Calculated properties

Formula	Symmetry	Case	Functional	Remark	K_0 [GPa]
MgGa2PbN4 (magnesium gallium lead nitride)	I-42m	-	PBEsol	-	143
K2LiIrCl6 (potassium lithium iridium chloride)	I4/m	-	HSE12s	-	26
CaLaRh2	P4/mmm	-	PET-OMat-S (machine-learned potential)	-	71
ZrNbCu2Si4 (zirconium niobium copper silicide)	P4mm	-	PET-OMAD-S (machine-learned potential)	-	142
Mo-Ni compound MoNi5	Cmmm	-	PBEsol	-	244
Zr-Pt compound ZrPt2	Immm	-	PET-MAD-S 1.6 (machine-learned potential)	-	161
MnRhF6 (manganese rhodium fluoride)	R-3	-	PET-OMat-S (machine-learned potential)	not the ground state	21
CaCdF4	Pmmn	2 + 2 superlattice	PET-MAD-S 1.6 (machine-learned potential)	-	97
Ba-Pt-Ga compound BaPt3Ga2	P6/mmm	-	PBEsol	-	136
Mo-Ru-Ni compound Mo2RuNi	Cmmm	-	MACE-MPA-0 (machine-learned potential)	-	251
Heusler ScCu2In	Fm-3m	-	PET-OMAD-S (machine-learned potential)	-	101
Mg4ZrAg	P4/mmm	-	PBEsol	-	56
Zr-V-Mo compound ZrV4Mo	F-43m	-	PBEsol	-	189
RaMgPH	P3m1	-	PBEsol	-	43
Ti2VB6	P6/mmm	-	PBEsol	-	276
Cd4ZnTe5 (cadmium zinc telluride)	Imm2	-	PBEsol	-	43
Hf-Al compound Hf4Al	I4/m	-	HSE06	-	106
Zr-Mo-Cu compound Zr2MoCu	P4/mmm	-	MACE-MPA-0 (machine-learned potential)	-	118
Ca2FeCo3Si2P2	C2	-	PBEsol	-	129
Ta2W2CN3	Pmm2	-	PBEsol	-	376
Mn2PdGe (manganese palladium germanide)	P4/mmm	-	PET-OMat-S (machine-learned potential)	-	99
HfZrMo2	P4/mmm	-	PBEsol	-	168
Ba3La4O9 (barium lanthanum oxide)	R32	-	PBEsol	-	96
Hf3Zr3Rh4Cu2	I4/mmm	-	PET-MAD-S 1.6 (machine-learned potential)	-	136